HfNiGa (P$\bar{6}$2m, #189), +3% biaxial strain in the (0001) plane, other dimensions held by PBEsol => density of states within about 0.2 eV of the Fermi level 0.363 states/eV per atom, energy relative to the unstrained cell 28.75 meV/atom, mean in-plane stress, positive in tension 9.711 GPa
MnCrB8 (P2/m) by SCAN => density of states within about 0.2 eV of the Fermi level 0.095 states/eV per atom, spin polarisation near the Fermi level 11.88 %, largest spin moment on one atom 0.761 μB
TiNiGe$_{4}$ (F222, #22) by r2SCAN+rVV10 => density of states within about 0.2 eV of the Fermi level 0.493 states/eV per atom
Ca$_{2}$NiAu$_{3}$Ga$_{4}$ (P$\bar{4}$m2, #115), +3.6% biaxial strain in the (100) plane, other dimensions held by WC => density of states within about 0.2 eV of the Fermi level 0.483 states/eV per atom